Simulation summary

Formula & Case & Method & Remark & ΔH(298 K) of reaction [eV] \\
\hline
reaction WCl6(g) + (CH3)3CNH2(g) → W(s) + CH3CCH(g) + HCN(g) + 6 HCl(g) & - & ωB97M(2) with measured sublimation enthalpies & the same calculation in ωB97M-V missed its lab check & 4.97 \\
reaction Ir(cod)Cp(g) + 69/4 O2(g) → Ir(s) + 13 CO2(g) + 17/2 H2O(g) & cod: 1,5-cyclooctadiene & ωB97M-V with measured sublimation enthalpies & this method missed its lab check & -74.83 \\